{"compound": "BeZn2", "space_group": "#139", "method": "HSE", "lowest optical phonon at the zone centre (negative if imaginary) [cm⁻¹]": 99.53}
{"compound": "LaNiBi", "space_group": "F-43m", "system": "+2.4% shear strain between [001] and [110]", "method": "r²SCAN", "lowest optical phonon at the zone centre (negative if imaginary) [cm⁻¹]": 99.66}
{"compound": "ScSi2 (scandium disilicide)", "space_group": "#11", "system": "in the TiSi2 lattice", "method": "r²SCAN", "lowest optical phonon at the zone centre (negative if imaginary) [cm⁻¹]": 202.9}
{"compound": "Ac2YTl3Te6", "space_group": "C2/m", "system": "+2% biaxial strain in the (010) plane, other dimensions held", "method": "GGA-PBEsol", "lowest optical phonon at the zone centre (negative if imaginary) [cm⁻¹]": 24.26}
{"compound": "Rb2Li2ThO4", "space_group": "#12", "method": "r²SCAN", "lowest optical phonon at the zone centre (negative if imaginary) [cm⁻¹]": 44.94, "mean electronic relative permittivity": 3.211, "long-wavelength refractive index (mean over directions)": 1.792}
{"compound": "MgGeSe2", "space_group": "#166", "method": "GGA-PBEsol", "lowest optical phonon at the zone centre (negative if imaginary) [cm⁻¹]": 69.49}
{"compound": "ordered Cd0.6Hg0.4S0.8Te0.2", "space_group": "#160", "method": "PET-MAD-S 1.6 (machine-learned potential)", "lowest optical phonon at the zone centre (negative if imaginary) [cm⁻¹]": 20.11}
{"compound": "ordered MoSSe0.5Te0.5", "space_group": "#8", "system": "(100) plane strained biaxially by +2%, remaining dimensions unchanged", "method": "PET-OMAD-S+D3(BJ) (machine-learned potential)", "lowest optical phonon at the zone centre (negative if imaginary) [cm⁻¹]": 127.1}
{"compound": "Heusler YCu2In", "space_group": "#225", "method": "HSE", "lowest optical phonon at the zone centre (negative if imaginary) [cm⁻¹]": 107.5}
{"compound": "AlFBrI", "space_group": "#160", "system": "in the ScFBrI lattice", "method": "rVV10", "lowest optical phonon at the zone centre (negative if imaginary) [cm⁻¹]": -206.1}
{"compound": "L12 tantalum trialuminide", "method": "GGA-PBEsol", "lowest optical phonon at the zone centre (negative if imaginary) [cm⁻¹]": 198.4}
{"compound": "In2Bi2Se5", "space_group": "P-3m1", "system": "-1.5% biaxial strain in the (0001) plane", "method": "BEEF-vdW", "lowest optical phonon at the zone centre (negative if imaginary) [cm⁻¹]": -64.12}
{"compound": "Lu4S", "space_group": "#166", "system": "in the Sc4S lattice", "method": "r²SCAN", "lowest optical phonon at the zone centre (negative if imaginary) [cm⁻¹]": 36.47}
{"compound": "ZrTiNi", "space_group": "#129", "system": "in the ZrTiPd lattice", "method": "PET-OMat-S (machine-learned potential)", "remark": "doubtful: it relaxed to a cell whose proportions differ from the given one's by over 8%", "lowest optical phonon at the zone centre (negative if imaginary) [cm⁻¹]": 57.79}
{"compound": "PtRhB2", "space_group": "I-4m2", "system": "at 1.5 GPa", "method": "r²SCAN", "lowest optical phonon at the zone centre (negative if imaginary) [cm⁻¹]": 120.2}
{"compound": "ZrRuFeSi", "space_group": "#216", "method": "GGA-PBEsol", "lowest optical phonon at the zone centre (negative if imaginary) [cm⁻¹]": 234.9}